Calculated properties

Compound & Symmetry & System & Method & Result \\
\hline
CuCo$_2$AlO$_4$ & C2/m, No. 12 & - & PBE & a 11.67 Å; unit-cell edge length b 2.882 Å; unit cell dimension c 4.975 Å; density 5.462 g cm⁻³; average nearest-neighbor distance 1.903 Å; β (conventional cell) 98.15 ° \\
CaZrO$_2$F$_2$ & R3m, No. 160 & - & SevenNet-0 (machine-learned potential) & shear modulus (VRH average) 55.14 GPa; polycrystalline Young's modulus (Hill) 144.1 GPa; elastic stiffness constant C$_{11}$ 210.9 GPa; elastic stiffness constant C$_{12}$ 104.6 GPa; elastic stiffness constant C$_{13}$ 83.11 GPa; elastic stiffness constant C$_{33}$ 167.2 GPa \\
Ni3Cu3Sn2 & Amm2 & +1.5% biaxial strain in the (001) plane, other dimensions held & PBEsol & average nearest-neighbor distance 2.557 Å; shortest Sn–X distance (X in the first shell) 2.636 Å; longest center-to-vertex distance in the Sn coordination polyhedron 2.742 Å \\
BaIn$_2$Al$_2$ & Imm2, No. 44 & - & LAK & density of electronic states g(E) within roughly 0.2 eV on either side of the Fermi level 0.234 states/eV per atom \\
ordered ScIn$_{0.5}$Ga$_{0.5}$O$_3$ & R3, No. 146 & - & HSE06 & calculated E$_g$^dir 4.643 eV \\
Co$_2$InSb & P2$_1$, No. 4 & - & PBE & density 8.801 g cm⁻³; average nearest-neighbor distance 2.483 Å; a 5.076 Å; unit-cell edge length b 5.021 Å; unit cell dimension c 5.326 Å; β (conventional cell) 99.82 ° \\
CdZnTe2 & Pmn21 & +2% biaxial strain in the (001) plane & HSE06@PBE & calculated E$_g$^dir 1.560 eV \\
Pt2CoNiSi4 & Pm & - & MACE-MPA-0 (machine-learned potential) & compression modulus 182 GPa \\